MgNb3Ru4 [I4/mmm, No. 139], v_Nb⁰ defect by r2SCAN with the RPA's correction → RPA-corrected niobium vacancy formation energy 2.29 eV